First-principles data

We ran r²SCANh on Zn2SnS4 (space group I-42m) and found that its volume is 23 Å^3/atom.